Computed values

r2SCAN predicts that LaAuS2 (lanthanum gold sulfide) [Pbcm, no. 57] has a net moment of 0.00 μB/atom. r2SCAN+rVV10 predicts that B3 BeSe has a density of 4.26 g/cm³, an energy above competing phases of -943 meV/atom and a cohesive energy of 4.23 eV/atom. Experimentally, it has a density of 4.315 g/cm³ (sphalerite) and a cohesive energy of 725 kJ/mol, or 3.76 eV per atom (heats of formation). HSE06 predicts that AgZnInSe3 (silver zinc indium selenide) [I-42d, no. 122] has a theoretical least direct gap of 1.27 eV and a theoretical band gap with spin-orbit coupling of 1.16 eV. DD-r2SCANH with spin-orbit coupling predicts that Rb6AlSb3 (rubidium aluminum antimonide) [P21/m, no. 11] has a theoretical band gap of 1.36 eV.